Computed values

| Crystal | System | Theory | Remark | Result |
|---|---|---|---|---|
| aqueous cleavage of the Si-O bond of Si(OH)3-OB(OH)3⁻ (a cluster model of borosilicate glass) by HF with HCl | explicit solvation by 3 extra waters, 1 molar etchant in preassociated form, associative channel | PBE0-D3(BJ)/SMD//B3LYP-D4 | this method missed its lab check | activation free energy at 25 °C (largest rise from the reactants or any earlier minimum) 50.8 kJ/mol; log10 of the Eyring rate constant per bond (s⁻¹) at 25 °C and 1 M preassociated etchant 3.9 |
| amorphous In-Ga-Zn oxide (In:Ga:Zn = 4:1:1) | O atom (bonded to 2 In, 1 Ga and 1 Zn; 3.18 Å from the defect) at interstitial H (charge -1; as a hydroxyl; nearest metals In at 2.6 Å, In at 2.6 Å, In at 2.7 Å, Ga at 3.1 Å and In at 3.1 Å) | r²SCAN | such values missed their lab check; a learned potential made the glass; metals trap two of the electrons, and in HSE06 such forms are almost never as stable as charge +1; includes a lasting rearrangement of the glass; the sign means little, as η is near 1 | ¹⁷O C_Q -2.19 MHz; quadrupole asymmetry parameter η 0.94 |
| hydroxylated monoclinic ZrO2(001), with 7.5 bridging OH per nm² | O atom (in C9H21O3Ti; bonded to C and Ti; one of 2 alike) of the adsorbed product of the step O-H* + Ti(OiPr)4 → O-Ti(OiPr)3* + iPrOH, coverage 0.93 per nm² | r2SCAN+rVV10 | the product may have lower forms | interatomic distance between bonded O and C atoms 1.41 Å; interatomic distance between bonded O and Ti atoms 1.83 Å; height h above the top non-H atom of the adsorbate-free slab 1.7 Å |
| single Hf atom on free-standing 1H-MoS$_{2}$ monolayer with a double O_S substitution at one S column | - | HSE06+rVV10 on r2SCAN+rVV10 geometries | not checked against measurements; the atom pulls one of the sheet's from its place | trans-sheet penetration energy barrier measured from the as-landed position 2.58 eV |